At the ωB97X-D3(BJ) level, the gas-phase reaction RhCl(CO)2 + HI → RhI(CO)2 + HCl shows a length of the newly formed Rh–I bond in the first product of 2.53 Å, a MBO of the newly formed Rh–I bond in product 1 of 0.92, a Rh Hirshfeld charge (first product) of 0.21 e, an interatomic distance R(H-Cl) of the newly created bond in the second product of 1.28 Å and a Mayer bond order of the second product's new hydrogen–chlorine bond of 0.99.
At the ωB97X-D3(BJ) level, gaseous RhI2 (name: rhodium diiodide) (remark: a ground state's spin is unsure) shows a Rh–I distance (center to ligand) of 2.509 Å and an iodine–rhodium–iodine angle of 180 °.